First-principles data

r2SCAN+rVV10 shifted to the HSE06 gap predicts that OsBr4 in Pbca has a RI at 589 nm (along a) of 1.76, a b-axis refractive index at 589 nm of 2.81 and a RI at 589 nm (along c) of 2.78.
r2SCAN+rVV10 shifted to the HSE06 gap predicts that K2NaAlSb2 in Ibam, no. 72 has a RI at 589 nm (along a) of 3.32, a b-axis refractive index at 589 nm of 3.17 and a RI at 589 nm (along c) of 3.45.
r2SCAN shifted to the HSE06 gap gives GdWO4Cl in C2/m, no. 12 a b-axis refractive index at 589 nm of 1.86, a RI at 589 nm (along c) of 1.95 and a RI (589 nm, ⊥ bc plane) of 1.96.
r2SCAN shifted to the HSE06 gap with spin–orbit coupling gives Bi3SbO7 in C222_1, no. 20 a RI at 589 nm (along a) of 2.52, a b-axis refractive index at 589 nm of 2.56 and a RI at 589 nm (along c) of 2.54.